1. ZrNiGe (Pnma), (001) surface, 3.6 Å film: HSE06 hybrid DFT (remark: doubtful: it includes the strain energy of another functional's geometry) surface energy σ 2.23 J/m²
2. WNi<sub>3</sub> (I4/mmm, tetragonal), (100) surface plane, 8.9 Å thin film: mBEEF (remark: doubtful: it includes the strain energy of another functional's geometry) surface energy σ 2.85 J/m²
3. Pt<sub>7</sub>Cu<sub>4</sub> (P-1, triclinic), (010) surface plane, 13.8 Å thin film: r2SCAN meta-GGA surface energy σ 2.01 J/m²
4. CoWP2 (P63/mmc), (11-20) surface, 4.9 Å film: N12 surface energy σ 2.56 J/m²
5. TaNb<sub>6</sub> (I4/mmm, tetragonal), (100) surface plane, 6.5 Å thin film: HISS (remark: doubtful: it includes the strain energy of another functional's geometry) surface energy σ 2.71 J/m²
6. ScAgGa (P-62m, hexagonal), (10-10) surface plane, 6.4 Å thin film: r2SCAN+D3(BJ) surface energy σ 1.76 J/m²
7. PtAuAgZn (P4mm, tetragonal), (110) surface plane, 4.1 Å thin film: HSE06 hybrid DFT (remark: doubtful: it includes the strain energy of another functional's geometry) surface energy σ 1.22 J/m²
8. Nb2Se (C2/m), (100) surface, 13.9 Å film: MS0 (remark: doubtful: it includes the strain energy of another functional's geometry) surface energy σ 0.95 J/m²
9. SrPd<sub>2</sub>Au<sub>4</sub> (I4/mmm, tetragonal), (100) surface plane, 10.4 Å thin film: PET-OMat-S (machine-learned potential) surface energy σ 0.84 J/m²
10. TiTaMoRh (F-43m), (110) surface, 6.6 Å film: HSE06 hybrid DFT (remark: doubtful: it includes the strain energy of another functional's geometry) surface energy σ 2.92 J/m²
11. monoclinic LaNbO<sub>4</sub>, (110) surface plane, 9.8 Å thin film: HSE06 hybrid DFT surface energy σ 0.95 J/m²
12. Sc<sub>4</sub>ZrRh<sub>5</sub> (P4/mmm, tetragonal), (110) surface plane, 6.8 Å thin film: PET-OMat-S (machine-learned potential) surface energy σ 1.50 J/m²
13. Ta2NbP (Cmcm), (010) surface, 4.8 Å film: PET-OMAD-S (machine-learned potential) surface energy σ 2.55 J/m²
14. FeCo<sub>5</sub> (P-62m, hexagonal), (10-10) surface plane, 7.4 Å thin film: DFT-LDA (remark: doubtful: it includes the strain energy of another functional's geometry) surface energy σ 3.51 J/m²
15. Ti<sub>2</sub>FeCoSb<sub>2</sub> (I-42d, tetragonal), (110) surface plane, 6.2 Å thin film: PET-OMat-S (machine-learned potential) surface energy σ 1.67 J/m²
16. Ru<sub>4</sub>Ir (R-3m, rhombohedral), (10-11) surface plane, 6.9 Å thin film: BEEF-vdW (remark: doubtful: it includes the strain energy of another functional's geometry) surface energy σ 2.96 J/m²
17. BaAl<sub>2</sub>Sn<sub>2</sub> (I4/mmm, tetragonal), (100) surface plane, 7.0 Å thin film: DFT (PBEsol) surface energy σ 0.60 J/m²
18. RbSrSb (P4/nmm, tetragonal), (100) surface plane, 14.0 Å thin film: DFT-LDA (remark: doubtful: it includes the strain energy of another functional's geometry) surface energy σ 0.41 J/m²
19. Ba<sub>6</sub>PtS<sub>5</sub> (C2/m, monoclinic), (010) surface plane, 6.7 Å thin film: PET-OMAD-S (machine-learned potential) surface energy σ 0.72 J/m²
20. CrRu<sub>3</sub> (Imm2, orthorhombic), (100) surface plane, 6.7 Å thin film: PET-OMat-S (machine-learned potential) surface energy σ 2.92 J/m²
21. Y<sub>2</sub>CuAl<sub>3</sub> (P3m1, trigonal), (11-20) surface plane, 4.4 Å thin film: BEEF-vdW (remark: doubtful: it includes the strain energy of another functional's geometry) surface energy σ 1.39 J/m²
22. YZr<sub>2</sub>N<sub>3</sub> (P-3m1, trigonal), (11-20) surface plane, 9.8 Å thin film: BEEF-vdW (remark: doubtful: it includes the strain energy of another functional's geometry) surface energy σ 2.47 J/m²
23. CaCu<sub>4</sub>Zn<sub>2</sub> (I4/mmm, tetragonal), (101) surface plane, 7.8 Å thin film: WC (remark: doubtful: it includes the strain energy of another functional's geometry) surface energy σ 1.81 J/m²
24. Y<sub>2</sub>PtTe (R-3m, rhombohedral), (11-20) surface plane, 4.1 Å thin film: r2SCAN meta-GGA surface energy σ 0.92 J/m²
25. TiAuZn<sub>2</sub> (Fm-3m, cubic), (110) surface plane, 4.4 Å thin film: DFT (PBEsol) surface energy σ 1.27 J/m²
26. LaIn<sub>3</sub>Bi<sub>2</sub> (C2/c, monoclinic), (001) surface plane, 13.8 Å thin film: PET-OMat-S (machine-learned potential) surface energy σ 0.32 J/m²
27. SrPdAuSn<sub>2</sub> (P4/nmm, tetragonal), (100) surface plane, 9.3 Å thin film: HSE06 hybrid DFT (remark: doubtful: it includes the strain energy of another functional's geometry) surface energy σ 0.76 J/m²
28. ordered Ga<sub>0.5</sub>Al<sub>0.5</sub>As<sub>0.5</sub>Sb<sub>0.5</sub> (Pmc2<sub>1</sub>, orthorhombic), (010) surface plane, 14.4 Å thin film: WC (remark: doubtful: it includes the strain energy of another functional's geometry) surface energy σ 0.52 J/m²
29. Sc<sub>4</sub>CS<sub>3</sub> (I4/mmm, tetragonal), (100) surface plane, 10.1 Å thin film: HISS (remark: doubtful: it includes the strain energy of another functional's geometry) surface energy σ 0.64 J/m²
30. LaYAgZn (P4mm, tetragonal), (110) surface plane, 5.1 Å thin film: HISS+SOC (remark: doubtful: it includes the strain energy of another functional's geometry) surface energy σ 0.99 J/m²
31. IrPdCuGa (F-43m, cubic), (110) surface plane, 4.2 Å thin film: HSE06 hybrid DFT (remark: doubtful: it includes the strain energy of another functional's geometry) surface energy σ 1.69 J/m²
32. ordered GeS<sub>0.5</sub>Te<sub>0.5</sub> (P2<sub>1</sub>/m, monoclinic), (110) surface plane, 13.1 Å thin film: HSE06 hybrid DFT surface energy σ 0.14 J/m²